DFT results

r2SCAN+SOC predicts that ScHf₅C₆ in C2/m (remark: doubtful: it includes the strain energy of another functional's geometry) has an energy of formation of -1.04 eV/atom.

DFT-r2SCAN gives the (100) surface of Rh3Ga in I4/mmm (5.7 Å film) a mean distance to the nearest neighbour of 2.620 Å, a distance between the film's outermost nuclei of 3.952 Å and a shortest distance between two atoms of 2.604 Å.

DFT-r2SCAN gives Na2SO3 in P-3 a lattice constant a of 5.450 Å and a lattice constant c of 6.053 Å. In experiments on Na2SO3 (P-3), a = 5.44, c = 6.13 Å (G3_2).

DFT (LDA) predicts that the Sc₂Ag₃ (110) surface in I4/mmm (7.4 Å slab) (remark: doubtful: it includes the strain energy of another functional's geometry) has a surface energy of 1.36 J/m2.

DFT-HSE06 gives the Nb₂CoNi₃ (10-10) surface in P6₃/mmc (12.3 Å slab) (remark: doubtful: it includes the strain energy of another functional's geometry) a surface energy of 2.36 J/m2.

DFT-HSE06 gives the (100) surface of GdTe2 in P4/nmm (11.0 Å film) a net moment of 2.27 μB/atom.

MACE-MPA-0 (machine-learned potential) gives neutral Li on the Zn site (Li_Zn) (3-fold site) in LiZnBO₃ in P-1 (relative to the pure elements, supercell of 48 atoms) a defect formation energy of -0.55 eV.

MGGAC gives a neutral Si self-interstitial (Siᵢ) in Mn₂Al₃Si₂ in Cm (cell size N_atoms = 35) (remark: doubtful: a label or description may not fit the structure that was computed) a density of states within about 0.4 eV of the Fermi level of 0.231 states/eV per atom, a net spin moment of the cell of 0.013 μB and a largest spin moment on one atom of 0.068 μB.

r2SCAN+D3(BJ) predicts that the Cu₂PS₄ (100) surface in I-42m (13.3 Å slab) has a work function of 6.01 eV.

DFT-r2SCAN predicts that K3ReH6 in Fm-3m has a volume of 15.5 Å³/atom.

DFT-HSE06 predicts that a Ga dopant on an Al site (Ga_Al) in ZnInAlTe₄ in I-4 (1 of 5 replaced) has a lattice constant a of 6.205 Å, a lattice constant c of 11.98 Å, a mean distance from the doped site to its 4 nearest neighbours of 2.640 Å and a change in volume per atom of -0.003 %.

HSEsol predicts that the KTlCdSnTe₄ (010) surface in I222 (12.6 Å slab) has a calculated band gap of 1.99 eV.

PET-OMat-S (machine-learned potential) gives a neutral Cu vacancy in YCuS2 in P21/c (32-atom cell, from the pure elements) a defect formation energy of 0.24 eV.

rSCAN predicts that a sheet of PbSnTe2 in Amm2 (1 layer) has a hole mass (harmonic mean over directions) of 0.094 m_e.

rSCAN gives Cs₂SnBr₃ClI₂ in Fmm2 a mean electron mass of 0.43 m_e.

rVV10 gives Pt substituting for Hf in 1T-HfTe2 in P-3m1 (1 in 9) a density of states within about 0.4 eV of the Fermi level of 0.316 states/eV per atom.

DFT-HSE06 gives Rb₂AgNbSe₄ in Fddd a calculated band gap of 2.63 eV.

BEEF-vdW predicts that a Co dopant on a Cu site (Co_Cu) (next to 4 Cu, 2 Ge and 6 Zn) in Cu₆Zn₅Ge in P2/m (1 of 12 replaced) (remark: doubtful: the cells may differ in a second way, such as a distortion that only some of them made, so their differences needn't come from the stated change) has a density of states within about 0.4 eV of the Fermi level of 0.303 states/eV per atom.

DFT-PBEsol predicts that NaHClBr in Cm (remark: without LO-TO splitting) has a top optical phonon of 1224 cm-1.

DFT-HSE06 gives YScN2 in Pmmm a calculated band gap of 0.99 eV.

SCAN+rVV10 gives a neutral Si vacancy defect (v_Si) (8-fold site) in Sc₃Si₅ in P1 (cell size N_atoms = 32) a density of states within about 0.4 eV of the Fermi level of 0.349 states/eV per atom.

DFT-HSE06 predicts that the TaCo (010) surface in Cmcm (12.4 Å slab) has a calculated band gap of 0.00 eV.

PBEsol+D3(BJ) predicts that a P dopant on an O site (P_O) (6-fold site) in Ca₂Ga₂O₅ in Ima2 (1 of 20 replaced) (remark: doubtful: it includes the strain energy of another functional's geometry) has a substitution energy of 7.33 eV.

AM05 gives ordered Mg₀.₅Zn₀.₅Pd in Immm a density of states within about 0.4 eV of the Fermi level of 0.235 states/eV per atom.